Simulation summary

monoclinic As2Se3 (space group P21/c), interstitial Li
functional: r2SCAN+rVV10
remark: this charge state isn't settled
distance from the Li atom to its nearest neighbour, As (charge -1): 2.53 Å